Crystal & Symmetry & Case & Functional & Remark & Substitution energy [eV] \\
\hline
2H-TaS2 & P63/mmc & Rh substituting for Ta, 1 in 8 & rVV10 & - & 1.58 \\
TiZr$_2$C & P-6m2 & phosphorus dopant on a carbon site, 1 in 8 & SevenNet-l3i5 (machine-learned potential) & - & -0.16 \\
CsUCuS3 & Cmcm & N substituting for S (6-fold site), 1 in 18 & SOGGA & - & 0.65 \\
Al$_2$Ti & Cmmm & molybdenum dopant on an aluminum site (site 1 of 3), 1 in 24 & PBEsol & - & 0.69 \\
MgZn2Te3 & Cc & I substituting for Te (site 3 of 3), 1 in 18 & PBEsol+D3(BJ) & doubtful: it includes the strain energy of another functional's geometry & 0.96 \\
Ca3PdAl3Ge2 & P31m & Ga substituting for Ge, 1 in 6 & SG4 & doubtful: it includes the strain energy of another functional's geometry & 0.73 \\
Hf$_2$GeSb & P6$_3$/mmc & tin dopant on a germanium site, 1 in 8 & HSE06 & - & 1.31 \\
Na$_2$RbCsS$_2$ & P4mm & lead dopant on a sodium site, 1 in 8 & PET-OMat-S (machine-learned potential) & doubtful: it relaxed to a cell whose proportions differ from the given one's by over 8% & 2.27 \\
Mg$_2$Ge$_3$O$_8$ & P6$_3$mc & zinc dopant on a magnesium site (4-fold site), 1 in 4 & r2SCAN & - & 2.57 \\
ScHf2NbO8 & C2 & N substituting for O (4-fold site), 1 in 16 & r2SCAN & - & 5.34 \\
GeSiN$_2$O & Pc & carbon dopant on a nitrogen site (site 1 of 4), 1 in 16 & PBEsol & - & 3.42 \\
AgCu2PS4 & I-42m & Mn substituting for Cu, 1 in 8 & MACE-MPA-0+D3(BJ) (machine-learned potential) & - & -0.18 \\
ZnIn2S2Se2 & P1 & P substituting for Se (site 2 of 2), 1 in 10 & HSE06 & - & 2.01 \\
Tl$_3$TeO$_3$F$_3$ & R3 & zinc dopant on a thallium site (next to 3 F and 3 O), 1 in 9 & r2SCAN & - & 0.29 \\
Ni$_4$Sr$_3$Sb$_4$ & I-42m & calcium dopant on a strontium site, 1 in 9 & PBEsol & - & -0.02 \\
stibnite Sb$_2$S$_3$ & Pnma & arsenic dopant on a sulfur site (2-fold site), 1 in 24 & rVV10 & - & 1.62 \\
6H-Ta$_2$Ba$_4$O$_9$ & P6$_3$/m & calcium dopant on a barium site (site 3 of 3), 1 in 8 & r2SCAN & - & -0.17 \\
Hf5S8 & R-3m & Se substituting for S (3-fold site), 1 in 16 & r2SCAN & - & 0.52 \\
Ge$_8$SiC & Imm2 & arsenic dopant on a silicon site, 1 in 5 & HSE06 & doubtful: it includes the strain energy of another functional's geometry & 0.39 \\
Ga$_2$InLa$_4$ & R-3m & magnesium dopant on an indium site, 1 in 4 & LDA & doubtful: it includes the strain energy of another functional's geometry & 0.58 \\
chalcopyrite ZnGeP2 & I-42d & Cu substituting for Zn, 1 in 10 & HSE06 & doubtful: it includes the strain energy of another functional's geometry & 1.37 \\
CaCuPtGe2 & I-4m2 & Na substituting for Ca, 1 in 5 & optB88-vdW & doubtful: it includes the strain energy of another functional's geometry & 1.61 \\
AlInSc$_4$N$_6$ & Pmm2 & carbon dopant on a nitrogen site (site 1 of 6), 1 in 24 & PBEsol & - & 3.83 \\
Ti$_7$As$_2$S$_2$ & Imm2 & oxygen dopant on a sulfur site, 1 in 6 & r²SCAN+rVV10 & - & -0.10 \\